First-principles data

Q: What does rigid-ion Morse (force field) give for a Sr2Sn3O8(110) slab (C2/m) (5.6 Å film)?
A: The surface energy σ is 1.21 J m-2.

Q: What does HSE give for a PdIn2(111) slab (Fm-3m) (7.3 Å film) (remark: doubtful: it includes the strain energy of another functional's geometry)?
A: The surface energy σ is 0.79 J m-2.

Q: What does HSE give for a Sc5ZrN6(010) slab (C2/m) (4.8 Å film) (remark: doubtful: it includes the strain energy of another functional's geometry)?
A: The surface energy σ is 3.19 J m-2.

Task: estimate the r²SCAN result for a HfVGe(001) slab (P4/nmm) (14.4 Å film).
Answer: surface energy σ 2.36 J m-2

Q: What does r²SCAN give for a NbRhNi(010) slab (Amm2) (7.2 Å film)?
A: The surface energy σ is 2.66 J m-2.

Q: What does PET-OMat-S (machine-learned potential) give for a RhPd(10-10) slab (P-3m1) (9.4 Å film)?
A: The surface energy σ is 1.59 J m-2.

Q: What does r²SCAN+rVV10 give for a La2CrO6(001) slab (C2/c) (4.0 Å film)?
A: The surface energy σ is 0.94 J m-2.

Q: What does DFT-LDA give for the (100) surface of YHOSe (P21/m) (10.3 Å film) (remark: doubtful: it includes the strain energy of another functional's geometry)?
A: The surface energy σ is 0.67 J m-2.

Q: What does HSE12s+SOC give for a La3ScO6(010) slab (Amm2) (18.7 Å film) (remark: doubtful: it includes the strain energy of another functional's geometry)?
A: The surface energy σ is 1.53 J m-2.

Task: estimate the HSE result for the (11-20) surface of HgInPSe (R3m) (10.5 Å film).
Answer: surface energy σ 0.39 J m-2

Q: What does GGA-PBEsol give for an YIr3(100) slab (C2/m) (4.3 Å film)?
A: The surface energy σ is 2.25 J m-2.

Task: estimate the BEEF-vdW result for a MnSbTe(001) slab (P2_1/c) (11.8 Å film) (remark: doubtful: it includes the strain energy of another functional's geometry).
Answer: surface energy σ 0.54 J m-2